Calculated properties

According to GW (G0W0 from r2SCAN), double perovskite NbInBa₂O₆ has a theoretical band gap of 5.5 eV.

At the r²SCAN level, Zr4SiC3 in P63/mmc shows a shear modulus of 134 GPa and a Young's modulus of 324 GPa.